crystal	space group	theory	result
BaPdGe2	R-3m	r2SCAN meta-GGA	room-temperature resistivity 38.4 micro-ohm cm
In3AlNAs3	Cm	MACE-MPA-0 (machine-learned potential)	mean atomic volume 23.9 Å³/atom